Simulation summary

bixbyite In2O3, Bi atom occupying an In lattice site (BiIn), indium site of C2 point symmetry, defect with charge +2 e
functional: DFT-HSE06
on-site force constant of Bi along the softest direction: 27.9 eV/Å²
on-site IFC of Bi (intermediate axis): 30.9 eV/Å²
largest eigenvalue of the on-site force-constant matrix of Bi: 34.4 eV/Å²